Calculations on MgZnLa₂In₂ (Immm) with r²SCAN yield an average volume per atom of 27.7 Å³ per atom.
With vdW-DF2, we obtain for C₂H₆Se₂ (P2₁2₁2₁) (remark: doubtful) an effective mass of electrons of 0.98 m0.